Simulation summary

r²SCAN with HSE06 band edges run on BaHf2O5 in C2/m, monoclinic, H interstitial finished: (+1/-1) level relative to the valence band maximum = 3.79 eV, (+1/-1) level's depth below the conduction band minimum = 1.32 eV
r2SCAN meta-GGA run on InGa3O6 in P-1, triclinic, (010) slab, O termination above InGaO3 finished: surface energy per unit area = 0.60 J/m²
r2SCAN meta-GGA run on 6H-perovskite Ba3InRu2O9, (0001) slab, a half layer of In termination above 3 O, from the bulk band edges finished: CBM depth below vacuum = 4.30 eV
r²SCAN with HSE06 band edges run on calcium diselenite (CaSe2O5) in Pbca, orthorhombic, native Ca interstitial (remark: further charges may be stable) finished: (+2/+1) level relative to the valence band maximum = 2.14 eV, (+2/+1) level's depth below the conduction band minimum = 2.76 eV, (+1/0) level relative to the valence band maximum = 2.58 eV, (+1/0) level's depth below the conduction band minimum = 2.32 eV
r²SCAN with HSE06 band edges run on Cu2HfTe2Se in C2/m, monoclinic, Hf-on-Cu antisite defect, 4i position, fractional coordinates 0.05, 0, 0.16 finished: E_ZPL (hole capture, initial charge 0) = 0.63 eV, Franck-Condon shift d_FC for capture of a hole by a center of charge 0 = 0.14 eV, average phonon energy for hole capture in charge state 0 = 15 meV, Huang–Rhys factor (lower bound) for hole capture in the 0 charge state = 9.0, classical barrier for nonradiative hole capture in charge state 0 = 0.44 eV, E_em (radiative h⁺ capture, initial charge 0) = 0.49 eV
r²SCAN with HSE06 band edges run on lanthanum calcium oxyborate (Ca4LaO(BO3)3) in Cm, monoclinic, B-site vacancy, Wyckoff position 4b at (0.31, 0.2, 0.76), most favourable chemical potential limit for the defect (remark: further charges may be stable) finished: defect formation energy ΔH_D,q (q = +2, E_F = E_V) = 0.82 eV, defect formation energy ΔH_D,q (q = +1, E_F = E_V) = 1.45 eV, defect formation energy ΔH_D,q (q = 0, E_F = E_V) = 3.35 eV, defect formation energy ΔH_D,q (q = -1, E_F = E_V) = 5.11 eV, defect formation energy ΔH_D,q (q = -2, E_F = E_V) = 7.92 eV, defect formation energy ΔH_D,q (q = -3, E_F = E_V) = 10.49 eV
HSE06 hybrid DFT run on Ge3(PO4)F3 in R3, rhombohedral, (11-20) slab, F termination above Ge, from the bulk band edges finished: valence band maximum below the vacuum level = 8.02 eV
DD-RSH-CAM run on barytocalcite barium calcium carbonate, O-site vacancy, 4f site at (0.35, 0.54, 0.11) (remark: further charges may be stable) finished: (+2/0) level relative to the valence band maximum = 4.37 eV, (+2/0) level's depth below the conduction band minimum = 5.07 eV, (0/-1) level relative to the valence band maximum = 7.62 eV, (0/-1) level's depth below the conduction band minimum = 1.82 eV, (-1/-2) level relative to the valence band maximum = 8.47 eV, (-1/-2) level's depth below the conduction band minimum = 0.97 eV
r2SCAN meta-GGA run on ZrVSi in P4/nmm, tetragonal, neutral Si-site vacancy, μ_Si at the Si-rich limit finished: formation energy = 4.28 eV
r²SCAN+rVV10 run on CaB2O(OH)6·2H2O in P-1, triclinic, (100) slab, H termination above O finished: out-of-plane displacement of outer hydrogen atoms (positive away from the slab centre) = 0.26 Å
r2SCAN meta-GGA run on Pd9Te4 in P21/c, (001) surface, ending in Pd over Pd and Pd finished: surface energy per unit area = 0.76 J/m²
r2SCAN meta-GGA run on YNi2Si in Pnma, orthorhombic, isolated V impurity (remark: it replaces Si) finished: enthalpy of solution at saturation = 1.18 eV, volume change = 4.2 Å³ per solute atom, μ_solute = 1.1 μB